DFT results

O_N (next to 6 Ti) in Ti3InN4 (space group Pm-3m, no. 221) (1 of 16 replaced) was studied in PBE (remark: doubtful: it includes the strain energy of another functional's geometry), where its substitution energy equals -2.26 eV.